Computed values

compound	space group	case	functional	volume [Å³ per atom]
In3GaAl2N6	P3m1	-2.4% biaxial strain in the (0001) plane	PET-OMAD-S (machine-learned potential)	13
hexagonal CaMoB4	P6/mmm	-	optB88-vdW	10
hexagonal BaGa2Sn3	P6/mmm	-	optB88-vdW	30
orthorhombic BaSrSc4S4Se4	C222	-	PET-OMAD-S (machine-learned potential)	28